Calculated properties

* amorphous SiO2 with 4.1 OH per nm², reaction O-[C4H12NSi]* + Ti(NMe2)4 → O-Ti(NMe2)3* + [C4H12NSi]NMe2 (Ti(NMe2)4 = tetrakis(dimethylamido)titanium) at a full inhibitor layer of bis(dimethylamino)dimethylsilane (bound by SiMe2(NMe2)2 + H* → SiC4H12N* + C2H7N; 2.1 per nm²), less one molecule per cell,, 1.45 nm² cell: rev-vdW-DF2//r2SCAN+rVV10 (remark: not checked against measurements; a higher saddle may lie on the way; an unconfirmed saddle; one patch of a glass that a learned potential made; the reference layer relaxed to a lower form; the slab has a lower form) saddle-point energy relative to the isolated reactants 0.86 eV, activation barrier from the adsorbed state 1.51 eV
* bare Ru(0001), reaction [C5H14NSi]* + Ru(EtCp)(dmpd) → dmpd* + [C5H14NSi]Ru(EtCp)* (Ru(EtCp)(dmpd) = (2,4-dimethylpentadienyl)(ethylcyclopentadienyl)ruthenium) at a full inhibitor layer of (dimethylamino)trimethylsilane (bound by SiMe3(NMe2) → SiC5H14N* + ½ H2; 1.9 per nm²), 1.57 nm² cell: r2SCAN+rVV10 (remark: not checked against measurements; from a constrained structure, not a true saddle) saddle-point energy relative to the isolated reactants 4.00 eV, activation barrier from the adsorbed state 4.70 eV
* clean W(110), reaction AlMe2(OiPr) → AlMe(OiPr)* + Me* (AlMe2(OiPr) = isopropoxodimethylaluminium) at a full inhibitor layer of acetylacetone (enol) (bound by Hacac → C5H7O2* + ½ H2; 2.7 per nm²), cell footprint 1.48 nm²: r2SCAN+rVV10 (remark: not checked against measurements; from a constrained structure, not a true saddle) saddle-point energy relative to the isolated reactants 0.31 eV, activation barrier from the adsorbed state 0.91 eV, change in transition-state energy due to the inhibitor (inhibited − uninhibited, most favorable site on each) 3.29 eV
* clean Mo(110), reaction acetone → C3H5O* + H* (by C-H scission), cell footprint 1.12 nm²: rev-vdW-DF2//r2SCAN+rVV10 (remark: r2SCAN+rVV10 missed its lab check on barriers) saddle-point energy relative to the isolated reactants -1.49 eV
* amorphous HfO2 with 6.7 OH per 100 Å² of surface, reaction O-H* + MoOF4 → O-MoOF3* + HF, cell footprint 1.19 nm²: optB88-vdW//r2SCAN+rVV10 (remark: r2SCAN+rVV10 missed its lab check on barriers; one patch of a glass that a learned potential made; the products lie above the transition state; the saddle covers only part of the step) saddle-point energy relative to the isolated reactants -1.36 eV
* amorphous Si3N4 with 4.3 NH2 and 4.3 NH per 100 Å² of surface, reaction [C2F3O2]* + Hf(NMe2)4 → NMe2* + [C2F3O2]Hf(NMe2)3 (Hf(NMe2)4 = tetrakis(dimethylamido)hafnium) at a full inhibitor layer of CF3COOH (bound by CF3COOH + NH2* → C2O2F3* + NH3; 3.4 per nm²), cell footprint 1.16 nm²: rev-vdW-DF2//r2SCAN+rVV10 (remark: not checked against measurements; an unconfirmed saddle; its edge-sharing tetrahedra may be unusually reactive; one patch of a glass that a learned potential made; the slab has a lower form) saddle-point energy relative to the isolated reactants 2.12 eV, activation barrier from the adsorbed state 2.74 eV
* amorphous Al2O3 with 7.2 OH per 100 Å² of surface, reaction [C2H3O2]* + Ru(tmm)(CO)3 → [C2H3O2]Ru(tmm)(CO)2* + CO (Ru(tmm)(CO)3 = tricarbonyl(trimethylenemethane)ruthenium) at a full inhibitor layer of acetic acid (bound by AcOH + OH* → C2H3O2* + H2O; 5.4 per nm²), less one molecule per cell,, cell footprint 1.11 nm²: ωB97M-V//r2SCAN+rVV10 (remark: not checked against measurements; an unconfirmed saddle; one patch of a glass that a learned potential made; the reference layer relaxed to a lower form; the slab has a lower form) saddle-point energy relative to the isolated reactants 1.25 eV, activation barrier from the adsorbed state 1.89 eV